{"compound": "Pa(SeO3)2F", "space_group": "C2/c", "method": "r²SCAN", "electron effective mass me* along the a direction [m0]": 13, "electron effective mass along b [m0]": 28, "electron effective mass perpendicular to the ab plane [m0]": 43}
{"compound": "Rb2BiNpSe4", "space_group": "P2/m", "method": "r2SCAN+rVV10", "electron effective mass along b [m0]": 0.18, "effective electron mass at 17° to the [101] direction [m0]": 0.62, "effective electron mass at 10° to the [10−1] direction [m0]": 1.2}
{"compound": "PbOsF6", "space_group": "P-1", "method": "r²SCAN", "effective electron mass at 14° to the [101] direction [m0]": 14}
{"compound": "Rb3Ce3ZrS8", "space_group": "#166", "method": "r2SCAN+rVV10", "me* (∥ ab) [m0]": 0.76, "electron effective mass me* along the c direction [m0]": 1.7}
{"compound": "TiV2O6", "space_group": "#8", "method": "r2SCAN+U", "electron effective mass along b [m0]": 3.2, "electron effective mass along a direction 33° from [100] [m0]": 9.6, "effective mass of electrons at an angle of 33° to the normal of the ab plane [m0]": 44}
{"compound": "Mg2Mn2Ta2O9", "space_group": "#165", "method": "r2SCAN+U", "me* (∥ ab) [m0]": 2.2, "electron effective mass me* along the c direction [m0]": 1.1}
{"compound": "SrVO3", "space_group": "#2", "method": "r2SCAN+U", "electron effective mass me* at 13° from c [m0]": 8.4, "effective electron mass at 13° to the b* axis [m0]": 28, "effective mass of electrons at an angle of 5° to the normal of the (100) plane [m0]": 38}
{"compound": "K2Na2TeS", "space_group": "P4mm", "method": "r2SCAN+rVV10", "me* (∥ ab) [m0]": 0.31, "electron effective mass me* along the c direction [m0]": 0.26}
{"compound": "KLi2As", "space_group": "#59", "method": "r²SCAN", "electron effective mass along b [m0]": 0.23, "electron effective mass me* along the c direction [m0]": 0.29, "electron effective mass me* along the a direction [m0]": 0.38}
{"compound": "ZnInCl3", "space_group": "#1", "method": "r2SCAN+rVV10", "electron effective mass along a direction 17° from [100] [m0]": 0.42, "electron effective mass me* at 18° from c [m0]": 0.54, "effective electron mass at 5° to the b* axis [m0]": 1.1}
{"compound": "CsCoMo2O8", "space_group": "#12", "method": "r2SCAN+U", "electron effective mass along b [m0]": 0.96, "electron effective mass me* along the a direction [m0]": 6.1}
{"compound": "Mg2ZnF6", "space_group": "#58", "method": "r²SCAN", "electron effective mass along b [m0]": 0.54, "electron effective mass me* along the c direction [m0]": 0.55, "electron effective mass me* along the a direction [m0]": 0.60}
{"compound": "Cs3RbAg2Sb2", "space_group": "#6", "method": "r2SCAN+rVV10", "electron effective mass along b [m0]": 0.33, "electron effective mass along a direction 7° from [100] [m0]": 0.51, "effective mass of electrons at an angle of 7° to the normal of the ab plane [m0]": 0.71}
{"compound": "Li2BaU2S7", "space_group": "#139", "method": "r²SCAN", "me* (∥ ab) [m0]": 5.0, "electron effective mass me* along the c direction [m0]": 27}
{"compound": "C4H8AgNO2S", "space_group": "#19", "method": "r2SCAN+rVV10", "electron effective mass me* along the c direction [m0]": 3.8, "electron effective mass me* along the a direction [m0]": 6.1, "electron effective mass along b [m0]": 7.1}
{"compound": "RbPH", "space_group": "#1", "method": "r2SCAN+rVV10", "electron effective mass along a direction 9° from [100] [m0]": 0.48, "effective electron mass at 12° to the [1−1−1] direction [m0]": 0.56, "effective electron mass at 3° to the [01−1] direction [m0]": 0.60}
{"compound": "H2SeO3", "space_group": "#19", "method": "r2SCAN+rVV10", "electron effective mass me* along the c direction [m0]": 0.96, "electron effective mass me* along the a direction [m0]": 2.1, "electron effective mass along b [m0]": 2.4}
{"compound": "K4P2S6·4H2O", "space_group": "#14", "method": "r²SCAN", "electron effective mass along b [m0]": 0.57, "effective mass of electrons at an angle of 19° to the normal of the (100) plane [m0]": 0.60, "electron effective mass me* at 19° from c [m0]": 3.1}
{"compound": "SbAsP2", "space_group": "#8", "method": "r2SCAN+rVV10", "effective mass of electrons at an angle of 10° to the normal of the (100) plane [m0]": 0.12, "electron effective mass me* at 10° from c [m0]": 0.72, "electron effective mass along b [m0]": 1.2}
{"compound": "RhSbAs", "space_group": "P21/c", "method": "r²SCAN", "effective electron mass at 6° to the [101] direction [m0]": 1.1, "effective electron mass m*e (⊥ to that direction) [m0]": 0.27}
{"compound": "NaTlCa2F8", "space_group": "#47", "method": "r²SCAN", "electron effective mass along b [m0]": 0.81, "electron effective mass me* along the a direction [m0]": 0.84, "electron effective mass me* along the c direction [m0]": 1.7}
{"compound": "CsKSn2O3", "space_group": "#166", "method": "r2SCAN+rVV10", "me* (∥ ab) [m0]": 0.38, "electron effective mass me* along the c direction [m0]": 0.61}
{"compound": "Ca2EuI6", "space_group": "#12", "method": "r2SCAN+rVV10", "electron effective mass along b [m0]": 0.37, "electron effective mass me* at 2° from c [m0]": 0.64, "effective mass of electrons at an angle of 2° to the normal of the (100) plane [m0]": 2.3}
{"compound": "FeV2O4", "space_group": "#15", "method": "r2SCAN+U", "effective mass of electrons at an angle of 3° to the normal of the (100) plane [m0]": 7.4, "electron effective mass along b [m0]": 20, "electron effective mass me* at 3° from c [m0]": 22}
{"compound": "Li4BiMnO6", "space_group": "#5", "method": "r2SCAN+U", "effective mass of electrons at an angle of 14° to the normal of the (100) plane [m0]": 0.72, "electron effective mass along b [m0]": 0.78, "electron effective mass me* at 14° from c [m0]": 1.3}
{"compound": "C7H6Cl2OS", "space_group": "#19", "method": "r2SCAN+rVV10", "electron effective mass me* along the c direction [m0]": 1.8, "electron effective mass along b [m0]": 3.8, "electron effective mass me* along the a direction [m0]": 6.0}
{"compound": "β-HfB2O5", "method": "r²SCAN", "effective mass of electrons at an angle of 14° to the normal of the (100) plane [m0]": 1.6, "electron effective mass me* at 14° from c [m0]": 2.5, "electron effective mass along b [m0]": 5.8}
{"compound": "AgZn2F5", "space_group": "#63", "method": "r²SCAN", "electron effective mass me* along the a direction [m0]": 0.44, "electron effective mass me* along the c direction [m0]": 0.47, "electron effective mass along b [m0]": 0.51}
{"compound": "BaSrGdSbO6", "space_group": "#2", "method": "r²SCAN", "effective electron mass at 15° to the [110] direction [m0]": 0.45, "effective electron mass at 15° to the [1−10] direction [m0]": 0.48, "effective mass of electrons at an angle of 3° to the normal of the ab plane [m0]": 0.56}
{"compound": "Rb2Ag2TiSe4", "space_group": "#21", "method": "r2SCAN+rVV10", "electron effective mass me* along the a direction [m0]": 0.81, "electron effective mass along b [m0]": 1.1, "electron effective mass me* along the c direction [m0]": 1.2}
{"compound": "C7H8Cl3N", "space_group": "P21/c", "method": "r2SCAN+rVV10", "effective mass of electrons at an angle of 15° to the normal of the ab plane [m0]": 5.6, "electron effective mass along b [m0]": 8.8, "electron effective mass along a direction 15° from [100] [m0]": 15}
{"compound": "C6H11BrN2O", "space_group": "#2", "method": "r2SCAN+rVV10", "effective electron mass at 17° to the [1−1−1] direction [m0]": 9.0, "effective mass of electrons at an angle of 22° to the normal of the (100) plane [m0]": 12, "effective electron mass at 20° to the [01−1] direction [m0]": 34}